formula  space group  case  method  remark  solution energy (against bulk Ni and bulk Zr) [eV]
ZrB2 (zirconium diboride)  P6/mmm, no. 191  substitutional nickel impurity at the zirconium site  RPBE on r2SCAN geometries  not checked against measurements; may not be converged with the cell's size  4.33